DFT results

At the HSE level, the (11-20) facet of MgB (R-3m) (film 6.2 angstroms in thickness) (remark: doubtful) shows a density of states within about 0.2 eV of the Fermi energy of 0.245 states/eV per atom. At the r²SCAN level, a neutral vacancy on the Ag sublattice (site 1 of 2) in Ag2Pd (Pnma) (36 atoms/cell) shows a mean radial displacement of the defect's first coordination shell (positive outward) of -0.037 angstrom and a max. displacement of host atoms of 0.168 angstrom. At the DFT-LDA level, the (10-10) facet of V2Ti (P63/mmc) (film 13.0 angstroms in thickness) shows a density of states within about 0.2 eV of the Fermi energy of 1.682 states/eV per atom. At the GGA-PBEsol level, a Sn-for-Al substitution in AlCoF6 (R-3) (on 1 of 4 sublattice sites) shows a density of states within about 0.4 eV of the Fermi energy of 0.456 states/eV per atom, a spin polarization near EF of -99.88 %, a net μ_spin per cell of 15 Bohr magnetons and a max. atomic spin moment ms of 3.070 Bohr magnetons. According to SevenNet-0 (machine-learned potential), the (100) facet of SnHfSr2O6 (I4/m) (film 11.4 angstroms in thickness) has a specific surface energy of 1.08 J/m2. At the PBE0@PBE level, AlIn3P2SbAs (Cm) shows a calculated Eg of 1.46 eV. At the PBEsol+SOC level, a Sn-for-Al substitution in normal spinel nickel aluminum oxide (on 1 of 16 sublattice sites) shows a density of states within about 0.4 eV of the Fermi energy of 0.408 states/eV per atom, a net μ_spin per cell of 14.96 Bohr magnetons, a max. atomic spin moment ms of 1.525 Bohr magnetons and a maximum absolute site-resolved orbital moment m_orb of 0.217 Bohr magnetons. According to GGA-PBEsol, AlGaBAs3 (Cm) has a mh* (harmonic average over directions) of 0.172 m₀, a Voigt–Reuss–Hill shear modulus of 54.77 GPa, a Young's modulus (Voigt–Reuss–Hill average) of 135.5 GPa, a VRH Poisson's ratio of 0.237 and a Vickers hardness predicted by an empirical model of 8.270 GPa. At the r²SCAN+D3(BJ)-ATM level, HfP2O6F2 (P-3m1) shows an atomic volume of 13.7 Å^3/atom. At the HSE level, Cr at a substitutional site (site 2 of 2) in 4H-germanium (P63/mmc) (on 1 of 32 sublattice sites) (remark: doubtful: the moment doesn't fit the electron count, so bands are partly filled on this k-mesh) shows a calculated HOMO-LUMO gap of 0.000 eV, a net μ_spin per cell of 3.492 Bohr magnetons and a max. atomic spin moment ms of 3.533 Bohr magnetons. According to TPSS, W3SeS (Cmcm) has a density of states within about 0.4 eV of the Fermi energy of 0.727 states/eV per atom. At the DFT-LDA level, the (110) facet of AlCoRuTi (F-43m) (film 10.4 angstroms in thickness) (remark: doubtful: it includes the strain energy of another functional's geometry) shows a specific surface energy of 2.83 J/m2. According to WC, the (100) surface of TaRhNiCu (I-4m2) (5.7 Å film) (remark: doubtful: it includes the strain energy of another functional's geometry) has a specific surface energy of 3.04 J/m2. At the r²SCAN level, a neutral vacancy on the O sublattice (site 1 of 3) in Cr2GaKO8 (C2/m) (36 atoms/cell) shows a net μ_spin per cell of 2 Bohr magnetons. At the r²SCAN+D3(BJ)-ATM+SOC level, Sc substituting for In in In2GeSiO7 (Cm) (1 in 6) shows a substitution energy of -5.12 eV. According to DFT-LDA, HgInAu4Ag2Mg4 (P2/m) has a density of states within about 0.4 eV of the Fermi energy of 0.258 states/eV per atom.